Simulation summary

gallium dangling bond back-bonded to three nitrogen atoms near the interface of SiO2 on polar Al0.25Ga0.75N faces, 0.6 Å into the Al0.25Ga0.75N from interface 1, the metal face, (0001), of Al0.25Ga0.75N against SiO2, total charge 0, reaction: Ga-H → bare Ga + H on a nearby anion by RPBE (remark: one path at one site in one model; the end is hardly a minimum; the products have a lower arrangement; no saddle lies above both ends; not checked against measurements) -> E_TS − E_FS 0.00 eV
Si(110), with one H on each top Si atom, etch step (*Si)Si(OH)3 + H2O(g) + NH3(g) → *SiH + NH3(g) + Si(OH)4(g) (H2O breaking the last Si-Si back bond, with NH3 as the proton's relay; once the site has reacted with 2 H2O), 1.25 nm² cell by RPBE//r²SCAN+rVV10 (remark: r2SCAN+rVV10 missed its lab check on barriers; a higher saddle may lie on the way; may include the relief of strain in an etched pit; the saddle covers only a later part of the step; the saddle covers only part of the step) -> backward activation energy E_a,b (adsorbed products as reference) 2.71 eV
SiO2/Si(001) interface with a Si dangling bond backed by two Si and one O (model 3), 0.7 Å into the Si from interface 2, total charge 0, reaction: Si-H + HF → Si-F + H2 by r2SCAN (remark: one path at one site in one model; an end point may not be fully relaxed; the path dips below its end; the products have a lower arrangement; not checked against measurements) -> E_TS − E_FS 1.47 eV, total-energy change from initial to final state -0.24 eV
(0001) surface of β-Si3N4 terminated by NH2 (6.0 nm⁻²) and NH (6.0 nm⁻²), etch step (*N)2(*NH)Ti(NH2) + HCl(g) → (*N)2(*NH)TiCl + NH3(g) (HCl replacing NH2; Ti in place of the reacting Si atom), 1.50 nm² cell by HSE06-D3(BJ)//r²SCAN+rVV10 with a ωB97M-V cluster correction (remark: r2SCAN+rVV10 missed its lab check on barriers; a higher saddle may lie on the way; the saddle covers only a later part of the step; the saddle covers only part of the step) -> backward activation energy E_a,b (adsorbed products as reference) 0.15 eV
amorphous SiO2 surface bearing 4.1 OH per square nanometer, etch step (*O)SiF3 + SF4(g) → *OSF3 + SiF4(g) (SF4 breaking the last Si-O back bond; once the site has reacted with 2 HF), at the Si that starts bonded to F at 1.56, F at 1.57, F at 1.57 and O at 1.60 Å, whose 1.60 Å bond breaks, 1.45 nm² cell by HSE06-D3(BJ)//r²SCAN+rVV10 (remark: r2SCAN+rVV10 missed its lab check on barriers; one patch of a glass that a learned potential made; one site of one small amorphous model; the surface is metastable, as it has a lower form) -> backward activation energy E_a,b (adsorbed products as reference) 0.26 eV
oxygen vacancy (V_O) close to the interface between amorphous La2O3 and amorphous HfO2, 1.2 Å into the amorphous La2O3 from interface 1, total charge +1, reaction: H in the O vacancy → the vacancy + H on a nearby anion by HISS (remark: one path at one site in one model; an end point may not be fully relaxed; may include a change elsewhere in the stack; not checked against measurements) -> E_TS − E_FS 0.47 eV
hydroxylated α-Al2O3(0001), with 15.3 bridging OH per nm², reaction O-AlMeCl* + O3 → O-AlCl(OOOMe)* (oxidant's insertion; following O-H* + AlMe2Cl → O-AlMeCl* + CH4; the grafted Al is bonded to one O and two OH of the surface), 1.37 nm² cell by r²SCAN+rVV10 (remark: not checked against measurements; a barrierless path may exist; a higher saddle may lie on the way; one determinant describes ozone poorly; the saddle covers only a later part of the step; the saddle covers only part of the step) -> energy barrier of the reverse step 2.00 eV
Ge dangling bond backed by two Si and one Ge near the interface of SiO2 on relaxed Si0.5Ge0.5(001), 0.5 Å into the Si0.5Ge0.5 from interface 2, total charge 0, reaction: Ge• + NH3 → Ge-NH2 + H by r2SCAN (remark: one path at one site in one model; the bonds that change differ from those named; the released atom ends up bonded, not free; not checked against measurements) -> E_TS − E_FS 0.40 eV
NH2/OH/NH-terminated a-Si2N2O (1.7, 3.4 and 3.4 groups/nm², respectively), etch step (*N)(*O)2SiF + HF(g) + NH3(g) → (*N)(*O)SiF2 + *OH + NH3(g) (HF breaking the Si-O back bond, with NH3 as the proton's relay), at the Si that starts bonded to F at 1.59, O at 1.62, O at 1.62 and N at 1.70 Å, whose 1.62 Å bond breaks, 1.18 nm² cell by rev-vdW-DF2//r²SCAN+rVV10 (remark: r2SCAN+rVV10 missed its lab check on barriers; a higher saddle may lie on the way; its edge-sharing tetrahedra may be unusually reactive; one patch of a glass that a learned potential made; one site of one small amorphous model; the saddle covers only a later part of the step; the saddle covers only part of the step; the surface is metastable, as it has a lower form) -> backward activation energy E_a,b (adsorbed products as reference) 0.34 eV
bare rutile TiO2(110), reaction AlMe3 → AlMe2* + Me* (dissociative adsorption), 1.15 nm² cell by HSE06-D3(BJ)//r²SCAN+rVV10 (remark: r2SCAN+rVV10 missed its lab check on barriers; a barrierless path may exist; other bonds change too; sensitive to the slab's thickness) -> energy barrier of the reverse step 0.44 eV
As dangling bond (back-bonded to two Ga) near the Al2O3/As-terminated GaAs(001) interface, 0.7 Å into the GaAs from interface 1, the upper As-terminated (001) face of GaAs against Al2O3, total charge -1, reaction: As-H + H in a bond of the channel → bare As + H2 by HSE06 (remark: one path at one site in one model; the bonds that change differ from those named; the H2 is bound to the site; an end point may not be fully relaxed; more than one step, with one saddle converged; the path dips below its end; not checked against measurements) -> E_TS − E_FS 0.53 eV
regular Al-O bond near the interface of Al2O3 on As-terminated In0.5Ga0.5As(001), 1.0 Å into the amorphous Al2O3 from interface 1, the upper As-terminated (001) face of In0.5Ga0.5As against Al2O3, total charge 0, reaction: Al-O + HCl → Al-Cl + H-O by r²SCAN+rVV10 (remark: one path at one site in one model; the bonds that change differ from those named; an end point may not be fully relaxed; more than one step, with one saddle converged; not checked against measurements) -> E_TS − E_FS 1.92 eV
a Si dangling bond (backed by two Si and one O) near the interface of HfO2 on Si(001), 0.4 Å into the Si from interface 1, the upper (001) face of Si against HfO2, total charge 0, reaction: Si• + H2S → Si-SH + H by r2SCAN (remark: one path at one site in one model; the bonds that change differ from those named; the released atom ends up bonded, not free; not checked against measurements) -> E_TS − E_FS 0.39 eV
TiN(111) capped by a complete NH layer occupying the next N layer's sites, reaction N-H* + SiH2(NEt2)2 → N-SiH2(NEt2)* + HNEt2 (first ligand exchange), 0.93 nm² cell by rev-vdW-DF2//r²SCAN+rVV10 (remark: r2SCAN+rVV10 missed its lab check on barriers; a higher saddle may lie on the way; crowded by its periodic images; the by-product is still bonded) -> energy barrier of the reverse surface reaction, from adsorbed products 0.14 eV
Ge dangling bond backed by two Si and one Ge near the interface of SiO2 on relaxed Si0.25Ge0.75(001), 0.9 Å into the Si0.25Ge0.75 from interface 1, total charge 0, reaction: Ge• + H2O → Ge-OH + H by HISS (remark: one path at one site in one model; the released atom ends up bonded, not free; the products have a lower arrangement; not checked against measurements) -> E_TS − E_FS 0.55 eV, total-energy change from initial to final state 0.74 eV
(100)-oriented Si0.5Ge0.5 with a 2×1 surface whose dimer atoms each carry one H, etch step (*Si)Ge(OH)3 + H2O(g) + H2O(g) → *SiH + Ge(OH)4(g) + H2O(g) (H2O breaking the last Ge-Si back bond, with a second H2O as the proton's relay; once the site has reacted with 2 H2O), at the Ge that starts bonded to O at 1.78, O at 1.79, O at 1.80 and Si at 2.39 Å, whose 2.39 Å bond breaks, 1.22 nm² cell by RPBE//r²SCAN+rVV10 (remark: r2SCAN+rVV10 missed its lab check on barriers; a lower path may exist; may include the relief of strain in an etched pit; one random arrangement of the alloy) -> backward activation energy E_a,b (adsorbed products as reference) 1.94 eV
a Ge dangling bond (backed by two Si and one Ge) near the interface of SiO2 on relaxed Si0.75Ge0.25(001), 0.9 Å into the Si0.75Ge0.25 from interface 1, total charge 0, reaction: Ge• + HCl → Ge-Cl + H by RPBE (remark: one path at one site in one model; the released atom ends up bonded, not free; an end point may not be fully relaxed; more than one step, with one saddle converged; the path dips below its end; the products have a lower arrangement; not checked against measurements) -> E_TS − E_FS 0.29 eV
clean InAs(111)B-2×2, reaction Al(CH3)3(g) → Al(CH3)2* + CH3* (dissociative adsorption) at two atoms of one trimer (bare As and bare As), 1.92 nm² cell by ωB97M-V//r²SCAN+rVV10 (remark: r2SCAN+rVV10 missed its lab check on barriers; other bonds change too) -> energy barrier of the reverse step 0.19 eV
chlorine-terminated m-HfO2(-111) with a Cl surface density of 9.2 nm⁻², ligand transfer Cl* + SiI(CH3)3 → I* + SiCl(CH3)3, which hands I to a top Hf atom (originally bonded to 4 O and 3 Cl), 1.31 nm² cell by rev-vdW-DF2//r²SCAN+rVV10 (remark: r2SCAN+rVV10 missed its lab check on barriers; a far lower form of the product probably exists; a lower path may exist; includes the strain of a crowded layer) -> barrier for the reverse step, starting from an intermediate 0.30 eV
Ge(111), with one Cl on each top Ge atom, etch step F(g) → F (on the site's own Ge), with none of the surface's bonds parted (the first reaction of F• near the Ge-Ge back bond of (*Ge)3GeCl), 1.25 nm² cell by RPBE//r²SCAN+rVV10 (remark: r2SCAN+rVV10 missed its lab check on barriers; a barrierless path may exist; a state is metallic, and so sensitive to the k-mesh; another bond may react more easily; semilocal DFT tends to lower or remove radicals' barriers; the etchant has already bound at the start; the saddle covers only part of the step; the saddle may be that of another motion) -> E_a (reverse) 0.05 eV
GaN(0001) surface with OH on three out of every four top Ga atoms and H2O on the fourth, reaction O-H* + ZnEt2 → O-ZnEt* + C2H6 (first ligand exchange), 1.05 nm² cell by rev-vdW-DF2//r²SCAN+rVV10 (remark: r2SCAN+rVV10 missed its lab check on barriers; a higher saddle may lie on the way; other bonds change too; the polar slab has an unscreened field; the saddle covers only a later part of the step; the saddle covers only part of the step) -> energy barrier of the reverse surface reaction, from adsorbed products 0.19 eV
AlN(10-10) facet whose top Al atoms each carry one OH and whose top N atoms each carry one H, etch step *Al + *NH2 + HCl(g) → *Al-Cl + NH3(g) (HCl turning NH2 into NH3; once the site has reacted with 1 HCl), 0.93 nm² cell by rev-vdW-DF2//r²SCAN+rVV10 (remark: not checked against measurements; a barrierless path may exist; includes the relief of any strain from the step before; other bonds change too; the path doesn't form the gaseous product; the surface is metastable, as it has a lower form) -> backward activation energy E_a,b (adsorbed products as reference) 2.67 eV
bare GaP(110), etch step *Ga + *PH2 + HBr(g) → *Ga-Br + PH3(g) (HBr turning PH2 into PH3; once the site has reacted with 2 HBr), 1.25 nm² cell by rev-vdW-DF2//r²SCAN+rVV10 (remark: not checked against measurements; a higher saddle may lie on the way; the saddle covers only a later part of the step; the saddle covers only part of the step) -> transition-state energy relative to the adsorbed products 0.67 eV
vacant O site near the interface of Al-doped HfO2/SiO2 on Si(001), 0.8 Å into the amorphous SiO2 from interface 2, the first interface of SiO2 with HfO2, total charge 0, reaction: Si-Si + a free H atom → Si• + H-Si, or a bridge of H by r2SCAN (remark: one path at one site in one model; may include a change elsewhere in the stack; not checked against measurements) -> E_TS − E_FS 0.95 eV